Task: estimate the DD-r2SCAN result for a Pd-on-Si substitution in zinc blende SiGe (F-43m, #216) (an ordered alloy, in its lowest form at each charge) (remark: the same atoms are lower as another defect; the spin is unsure; not checked against measurements).
Answer: algebraically smallest eigenvalue of P_ij, the elastic dipole tensor, in the 0 charge state (positive if the crystal expands) -4.2 eV, middle principal value of the elastic dipole tensor P_ij at q = 0 (positive = expands the crystal) -4.2 eV and highest principal component of the elastic dipole tensor, P_max (charge state 0, positive for expansion of the host) 9.4 eV

Q: What does DFT (PBEsol) give for interstitial W in diamond cubic Si (Fd-3m) (in the lowest form on its migration path) (remark: the same calculation in r2SCAN missed its lab check)?
A: The algebraically smallest eigenvalue of P_ij, the elastic dipole tensor, in the +1 charge state with E_F at the valence-band edge (positive if the crystal expands) is 0.8 eV, the intermediate principal value of the elastic dipole tensor (positive = expansive) for charge state +1, Fermi level at the VBM is 2.3 eV and the largest principal value of the elastic dipole tensor in charge state +1 with the Fermi level at the VBM (positive for lattice expansion) is 2.3 eV.

Q: What does DFT (r2SCAN) give for a Cd-on-In substitution in c-In₂O₃ (in its lowest form at each charge) (remark: not checked against measurements)?
A: The algebraically smallest eigenvalue of P_ij, the elastic dipole tensor, in the -1 charge state with E_F at the valence-band edge (positive if the crystal expands) is 3.3 eV, the intermediate principal value of the elastic dipole tensor (positive = expansive) for charge state -1, Fermi level at the VBM is 4.4 eV and the largest principal value of the elastic dipole tensor in charge state -1 with the Fermi level at the VBM (positive for lattice expansion) is 4.5 eV.

Q: What does DFT (r2SCAN) give for H at an interstitial site in alpha-quartz SiO₂ (in the lowest form on its migration path) (remark: not checked against measurements)?
A: The algebraically smallest eigenvalue of P_ij, the elastic dipole tensor, in the +1 charge state with E_F at the valence-band edge (positive if the crystal expands) is -1.5 eV, the intermediate principal value of the elastic dipole tensor (positive = expansive) for charge state +1, Fermi level at the VBM is 0.2 eV and the largest principal value of the elastic dipole tensor in charge state +1 with the Fermi level at the VBM (positive for lattice expansion) is 0.8 eV.

Task: estimate the hybrid DFT (HSE06) result for Ca at an interstitial site in wurtzite AlN (in the lowest form on its migration path) (remark: not checked against measurements).
Answer: algebraically smallest eigenvalue of P_ij, the elastic dipole tensor, in the +2 charge state with E_F at the valence-band edge (positive if the crystal expands) 15.8 eV, intermediate principal value of the elastic dipole tensor (positive = expansive) for charge state +2, Fermi level at the VBM 17.3 eV and largest principal value of the elastic dipole tensor in charge state +2 with the Fermi level at the VBM (positive for lattice expansion) 40.2 eV

Q: What does DFT (r2SCAN) give for F on O's site next to a vacancy of O in theta-Al2O3 (C2/m) (in the lowest form on its migration path) (remark: a doubtful electronic state; not checked against measurements)?
A: The algebraically smallest eigenvalue of P_ij, the elastic dipole tensor, in the +1 charge state with E_F at the valence-band edge (positive if the crystal expands) is -4.6 eV, the intermediate principal value of the elastic dipole tensor (positive = expansive) for charge state +1, Fermi level at the VBM is -0.9 eV and the largest principal value of the elastic dipole tensor in charge state +1 with the Fermi level at the VBM (positive for lattice expansion) is 2.2 eV.

Q: What does DD-r2SCAN give for interstitial H in zinc-blende GaP (F-43m) (in its lowest form at each charge) (remark: not checked against measurements)?
A: The algebraically smallest eigenvalue of P_ij, the elastic dipole tensor, in the +1 charge state with E_F at the valence-band edge (positive if the crystal expands) is 4.9 eV, the intermediate principal value of the elastic dipole tensor (positive = expansive) for charge state +1, Fermi level at the VBM is 4.9 eV and the largest principal value of the elastic dipole tensor in charge state +1 with the Fermi level at the VBM (positive for lattice expansion) is 9.7 eV.

Task: estimate the DFT (r2SCAN) result for the vacancy–vacancy complex (V_O–V_O) in ZnGaInO₄ (P2/m, #10) (with its cations ordered, in its lowest form at each charge) (remark: not checked against measurements).
Answer: algebraically smallest eigenvalue of P_ij, the elastic dipole tensor, in the +2 charge state with E_F at the valence-band edge (positive if the crystal expands) -7.2 eV, intermediate principal value of the elastic dipole tensor (positive = expansive) for charge state +2, Fermi level at the VBM 7.0 eV and largest principal value of the elastic dipole tensor in charge state +2 with the Fermi level at the VBM (positive for lattice expansion) 14.5 eV

Q: What does DD-r2SCAN give for the N–H complex (N_O–Hᵢ) in C-type Y₂O₃ (in its lowest form at each charge) (remark: the pair may not be bound; not checked against measurements)?
A: The algebraically smallest eigenvalue of P_ij, the elastic dipole tensor, in the -2 charge state with E_F at the valence-band edge (positive if the crystal expands) is 5.6 eV, the intermediate principal value of the elastic dipole tensor (positive = expansive) for charge state -2, Fermi level at the VBM is 8.4 eV and the largest principal value of the elastic dipole tensor in charge state -2 with the Fermi level at the VBM (positive for lattice expansion) is 10.5 eV.

Q: What does DD-r2SCAN give for the F–vacancy complex (F_O–V_O) in zircon-type HfSiO₄ (in its lowest form at each charge) (remark: not checked against measurements)?
A: The algebraically smallest eigenvalue of P_ij, the elastic dipole tensor, in the -1 charge state with E_F at the valence-band edge (positive if the crystal expands) is -6.3 eV, the intermediate principal value of the elastic dipole tensor (positive = expansive) for charge state -1, Fermi level at the VBM is -1.7 eV and the largest principal value of the elastic dipole tensor in charge state -1 with the Fermi level at the VBM (positive for lattice expansion) is 4.3 eV.

Task: estimate the hybrid DFT (HSE06) result for the Ge–F complex (Ge_Zr–Fᵢ) in monoclinic ZrO₂ (P2₁/c, #14) (in its lowest form at each charge) (remark: not checked against measurements).
Answer: algebraically smallest eigenvalue of P_ij, the elastic dipole tensor, in the -1 charge state with E_F at the valence-band edge (positive if the crystal expands) -11.2 eV, intermediate principal value of the elastic dipole tensor (positive = expansive) for charge state -1, Fermi level at the VBM -1.4 eV and largest principal value of the elastic dipole tensor in charge state -1 with the Fermi level at the VBM (positive for lattice expansion) 5.5 eV

Q: What does DFT (r2SCAN) give for Be at an interstitial site in CuAu-I ordered GaInAs₂ (P-4m2, #115) (an ordered alloy, in the lowest form on its migration path) (remark: a rival form or path lies close; not checked against measurements)?
A: The algebraically smallest eigenvalue of P_ij, the elastic dipole tensor, in the +2 charge state with E_F at the valence-band edge (positive if the crystal expands) is 1.8 eV, the intermediate principal value of the elastic dipole tensor (positive = expansive) for charge state +2, Fermi level at the VBM is 6.1 eV and the largest principal value of the elastic dipole tensor in charge state +2 with the Fermi level at the VBM (positive for lattice expansion) is 6.1 eV.